DFT results

Crystal, Space group, System, Functional, Remark, ³⁵Cl quadrupole coupling constant [MHz], Atomic spin population (Voronoi partitioning) [electrons]
C, Fd-3m, "Cl on C's site, charge 0, spin 3/2, about C2v symmetry, nucleus: Cl with 4 C at 1.72 to 2.05 Å, part of the defect, 2.05 Å from the atom with the most spin", r2SCAN on HSE06 geometries, the ground state is unsure, -55.3, 0.555
4H-SiC, P63mc, "Cl on C's site next to interstitial H, 4H polytype, charge -1, spin 1/2, on the hexagonal site of C, about C1 symmetry, nucleus: Cl with 3 Si at 2.15 to 2.47 Å, part of the defect, 2.47 Å from the atom with the most spin", PBEsol on HSE06 geometries, -, -17.7, 0.019
diamond cubic Si, Fd-3m, "Cl on Si's site, charge +2, spin 1/2, about C2v symmetry, nucleus: Cl with 2 Si at 2.39 to 2.47 Å, part of the defect, 2.97 Å from the atom with the most spin", PBEsol on HSE06 geometries, another electronic state than HSE06's, -23.3, 0.016